DFT results

r²SCAN+rVV10 predicts that MgZrO3 in R-3 has a modulus of elasticity in shear of 78 GPa and a Young's modulus of elasticity of 201 GPa.
r²SCAN predicts that titanium tantalum carbide (Ti$_{5}$TaC$_{3}$) in C2/m, no. 12 has a modulus of elasticity in shear of 65 GPa and a Young's modulus of elasticity of 172 GPa.
r²SCAN predicts that indium aluminum nitride (InAlN$_{2}$) in Pna2$_{1}$, no. 33 has a modulus of elasticity in shear of 90 GPa and a Young's modulus of elasticity of 230 GPa.
r²SCAN gives Ti$_{4}$C$_{3}$N in Pm$\bar{3}$m, no. 221 a modulus of elasticity in shear of 210 GPa and a Young's modulus of elasticity of 502 GPa.